Calculated properties

According to r2SCAN + spin-orbit coupling, Li2CuAs (P63/mmc) (remark: The undoped crystal's own electrons and holes change the coefficient by 10 μV/K or more up to 10²¹ per cm³ at 300 K, up to 10²¹ at 600 K and up to 10²¹ at 900 K, and the second set's often at heavier doping and lower temperature too. Those values hang on the overlap, and on giving electrons and holes the same relaxation time. r2SCAN can close a real gap. HSE06 gives these bands no gap) has a undoped Seebeck coefficient with scattering by density of states (300 K) of 16 μV/K, a undoped Seebeck coefficient with scattering by density of states (600 K) of -1 μV/K and a undoped Seebeck coefficient with scattering by density of states (900 K) of -12 μV/K. At the r2SCAN + spin-orbit coupling level, TeSe2 (R-3m) (remark: The undoped crystal's own electrons and holes change the coefficient by 10 μV/K or more up to 10¹⁹ per cm³ at 300 K, up to 10²⁰ at 600 K and up to 10²⁰ at 900 K, and the second set's often at heavier doping and lower temperature too. Those values, of which some even have their sign reversed, hang on the gap, and on giving electrons and holes the same relaxation time. r2SCAN usually makes a gap too narrow. HSE06 gives these bands a gap of 0.25 eV) shows a undoped Seebeck coefficient with scattering by density of states (300 K) of -167 μV/K, a undoped Seebeck coefficient with scattering by density of states (600 K) of -82 μV/K and a undoped Seebeck coefficient with scattering by density of states (900 K) of -55 μV/K. At the HSE06 + spin-orbit coupling level, K2NaGaAs2 (Ibam) shows a undoped Seebeck coefficient with scattering by density of states (900 K) of -888 μV/K. According to r2SCAN + spin-orbit coupling, molybdic oxide (P4/nmm) (remark: The undoped crystal's own electrons and holes change the coefficient by 10 μV/K or more up to 10²⁰ per cm³ at 300 K, up to 10²⁰ at 600 K and up to 10²¹ at 900 K, and the second set's often at heavier doping and lower temperature too. Those values, of which some even have their sign reversed, hang on the gap, and on giving electrons and holes the same relaxation time. r2SCAN usually makes a gap too narrow. HSE06 gives these bands a gap of 0.82 eV) has a undoped Seebeck coefficient with scattering by density of states (300 K) of -267 μV/K, a undoped Seebeck coefficient with scattering by density of states (600 K) of -180 μV/K and a undoped Seebeck coefficient with scattering by density of states (900 K) of -150 μV/K. According to r2SCAN + spin-orbit coupling, C6H3CsN2O6 (P-1) (remark: The holes are so heavy that they may hop rather than move in bands, which the calculation assumes) has a undoped Seebeck coefficient with scattering by density of states (900 K) of -270 μV/K. At the HSE06 + spin-orbit coupling level, wurtzite indium(III) nitride shows a undoped Seebeck coefficient with scattering by density of states (600 K) of -490 μV/K and a undoped Seebeck coefficient with scattering by density of states (900 K) of -303 μV/K. At the r2SCAN + spin-orbit coupling level, ZrRu3C (Pm-3m) (remark: The undoped crystal's own electrons and holes change the coefficient by 10 μV/K or more up to 10²¹ per cm³ at 300 K, up to 10²¹ at 600 K and up to 10²¹ at 900 K, and the second set's often at heavier doping and lower temperature too. Those values hang on the overlap, and on giving electrons and holes the same relaxation time. r2SCAN can close a real gap. HSE06 gives these bands no gap) shows a undoped Seebeck coefficient with scattering by density of states (300 K) of 2 μV/K, a undoped Seebeck coefficient with scattering by density of states (600 K) of 4 μV/K and a undoped Seebeck coefficient with scattering by density of states (900 K) of 6 μV/K. At the HSE06 + spin-orbit coupling level, In7GeIrO8 (F-43m) shows a undoped Seebeck coefficient with scattering by density of states (900 K) of -619 μV/K.